Simulation summary

Compound, Symmetry, Theory, Wavenumber of the lowest-lying optical phonon at the Brillouin zone centre (negative if imaginary) [cm-1]
Mg2La2Sb2O, I4/mmm, MACE-MPA-0 (machine-learned potential), 66.60
Hf5C4N, R-3m, PBEsol, 78.20